PtB (R-3m), interstitial S by DFT-r2SCAN (remark: with the framework broken) → binding energy of an extra sulfur atom to the host lattice -1.71 eV
Ga4Mg8Sr (I4/mmm, no. 139), S_i defect by DFT-r2SCAN → binding energy of an extra sulfur atom to the host lattice 2.29 eV, change in cell volume induced by one extra sulfur atom 22.3 Å³, Δμ_tot of the cell upon incorporation of a single S atom 0.00 μ_B
weberite-type TaLa3O7, S_i defect by DFT-r2SCAN → binding energy of an extra sulfur atom to the host lattice -2.13 eV, change in cell volume induced by one extra sulfur atom 19.9 Å³, Δμ_tot of the cell upon incorporation of a single S atom 0.00 μ_B
cubic perovskite TaSrO3, S_i defect by DFT-r2SCAN (remark: with one O atom pushed out of its site, with the framework broken) → binding energy of an extra sulfur atom to the host lattice 0.16 eV
ilmenite-type NbLiO3 (R-3, no. 148), S_i defect by DFT-r2SCAN → binding energy of an extra sulfur atom to the host lattice -2.94 eV, change in cell volume induced by one extra sulfur atom 22.2 Å³, Δμ_tot of the cell upon incorporation of a single S atom 0.00 μ_B
Cu4ZrGdSi4 (P4/mmm, no. 123), S_i defect by DFT-r2SCAN → binding energy of an extra sulfur atom to the host lattice -2.35 eV, change in cell volume induced by one extra sulfur atom 25.4 Å³, Δμ_tot of the cell upon incorporation of a single S atom 0.00 μ_B
Sn2Ga2Ca3 (Immm, no. 71), S_i defect by DFT-r2SCAN → binding energy of an extra sulfur atom to the host lattice 1.59 eV, change in cell volume induced by one extra sulfur atom 17.7 Å³, Δμ_tot of the cell upon incorporation of a single S atom 0.00 μ_B
MnFe4Si3 (Amm2), interstitial S by DFT-r2SCAN → binding energy of an extra sulfur atom to the host lattice -0.85 eV, change in cell volume induced by one extra sulfur atom 4.1 Å³, Δμ_tot of the cell upon incorporation of a single S atom -5.83 μ_B
Sc5SbTe5 (C2/m), interstitial S by r²SCAN+rVV10 → binding energy of an extra sulfur atom to the host lattice -0.07 eV, change in cell volume induced by one extra sulfur atom 26.7 Å³, Δμ_tot of the cell upon incorporation of a single S atom 0.00 μ_B
Co4Ni15Ge (P4/mmm), interstitial S by DFT-r2SCAN → binding energy of an extra sulfur atom to the host lattice -1.99 eV, change in cell volume induced by one extra sulfur atom 17.7 Å³, Δμ_tot of the cell upon incorporation of a single S atom -2.24 μ_B
NbV2C2 (R-3m), interstitial S by DFT-r2SCAN → binding energy of an extra sulfur atom to the host lattice -1.38 eV, change in cell volume induced by one extra sulfur atom 13.8 Å³, Δμ_tot of the cell upon incorporation of a single S atom 0.00 μ_B
ZrSc3N3 (I-43m, no. 217), S_i defect by DFT-r2SCAN (remark: with one N atom pushed out of its site, with the framework broken) → binding energy of an extra sulfur atom to the host lattice 2.90 eV
Cd2ZnTe2Se (Cmc21), interstitial S by r²SCAN+rVV10 → binding energy of an extra sulfur atom to the host lattice -0.93 eV, change in cell volume induced by one extra sulfur atom 21.9 Å³, Δμ_tot of the cell upon incorporation of a single S atom 0.00 μ_B
AlHf3C2 MAX phase, S_i defect by DFT-r2SCAN → binding energy of an extra sulfur atom to the host lattice 0.98 eV, change in cell volume induced by one extra sulfur atom 2.4 Å³, Δμ_tot of the cell upon incorporation of a single S atom 0.00 μ_B
orthorhombic Ru2Ge3, S_i defect by DFT-r2SCAN → binding energy of an extra sulfur atom to the host lattice -3.55 eV, change in cell volume induced by one extra sulfur atom 21.5 Å³, Δμ_tot of the cell upon incorporation of a single S atom 0.00 μ_B
Zr4SiN2 (Cmcm, no. 63), S_i defect by DFT-r2SCAN → binding energy of an extra sulfur atom to the host lattice -1.73 eV, change in cell volume induced by one extra sulfur atom 15.8 Å³, Δμ_tot of the cell upon incorporation of a single S atom 0.00 μ_B
PdFe3 (Fm-3m, no. 225), S_i defect by DFT-r2SCAN → binding energy of an extra sulfur atom to the host lattice -2.14 eV, change in cell volume induced by one extra sulfur atom 20.4 Å³, Δμ_tot of the cell upon incorporation of a single S atom -1.46 μ_B
TiHf2N3 (I4/mmm, no. 139), S_i defect by DFT-r2SCAN (remark: with the framework broken) → binding energy of an extra sulfur atom to the host lattice -4.99 eV
Cd4HgTe5 (R3m, no. 160), S_i defect by r²SCAN+rVV10 → binding energy of an extra sulfur atom to the host lattice -0.92 eV, change in cell volume induced by one extra sulfur atom 13.7 Å³, Δμ_tot of the cell upon incorporation of a single S atom 0.00 μ_B
beta-Ta3Ge, S_i defect by DFT-r2SCAN → binding energy of an extra sulfur atom to the host lattice -0.23 eV, change in cell volume induced by one extra sulfur atom 13.9 Å³, Δμ_tot of the cell upon incorporation of a single S atom 0.00 μ_B
HfTa2C2 (Immm), interstitial S by DFT-r2SCAN → binding energy of an extra sulfur atom to the host lattice 1.22 eV, change in cell volume induced by one extra sulfur atom 9.9 Å³, Δμ_tot of the cell upon incorporation of a single S atom 0.00 μ_B
Zr3N (R-3c, no. 167), S_i defect by DFT-r2SCAN → binding energy of an extra sulfur atom to the host lattice 2.38 eV, change in cell volume induced by one extra sulfur atom 12.6 Å³, Δμ_tot of the cell upon incorporation of a single S atom 0.00 μ_B
Ti2GeSi3 (Pmmn), interstitial S by DFT-r2SCAN (remark: with the framework broken) → binding energy of an extra sulfur atom to the host lattice -3.91 eV
Pt8RhRe2 (C2/m, no. 12), S_i defect by DFT-r2SCAN → binding energy of an extra sulfur atom to the host lattice -2.29 eV, change in cell volume induced by one extra sulfur atom 19.7 Å³, Δμ_tot of the cell upon incorporation of a single S atom 0.00 μ_B
Al2Lu4O9 (P2_1/c, no. 14), S_i defect by DFT-r2SCAN → binding energy of an extra sulfur atom to the host lattice -2.34 eV, change in cell volume induced by one extra sulfur atom 10.0 Å³, Δμ_tot of the cell upon incorporation of a single S atom 0.00 μ_B
Mg3Si2 (P4/mbm), interstitial S by DFT-r2SCAN (remark: sensitive to the k-mesh) → binding energy of an extra sulfur atom to the host lattice 1.15 eV
BaAu2Zn3 (C2/m), interstitial S by DFT-r2SCAN → binding energy of an extra sulfur atom to the host lattice 1.16 eV, change in cell volume induced by one extra sulfur atom 23.8 Å³, Δμ_tot of the cell upon incorporation of a single S atom 0.00 μ_B
Ir2La2Si (C2/c, no. 15), S_i defect by DFT-r2SCAN → binding energy of an extra sulfur atom to the host lattice 1.31 eV, change in cell volume induced by one extra sulfur atom 20.5 Å³, Δμ_tot of the cell upon incorporation of a single S atom 0.00 μ_B
Mn3C2 (R-3c, no. 167), S_i defect by DFT-r2SCAN (remark: with the framework broken) → binding energy of an extra sulfur atom to the host lattice -2.39 eV
L12 Al3Sc, S_i defect by DFT-r2SCAN (remark: with the framework broken) → binding energy of an extra sulfur atom to the host lattice -2.07 eV
Pd5Si (C2/m, no. 12), S_i defect by DFT-r2SCAN → binding energy of an extra sulfur atom to the host lattice -0.77 eV, change in cell volume induced by one extra sulfur atom 20.3 Å³, Δμ_tot of the cell upon incorporation of a single S atom 0.00 μ_B
Ba2Pd9Sb3 (C2/c), interstitial S by DFT-r2SCAN → binding energy of an extra sulfur atom to the host lattice 0.37 eV, change in cell volume induced by one extra sulfur atom 26.6 Å³, Δμ_tot of the cell upon incorporation of a single S atom 0.00 μ_B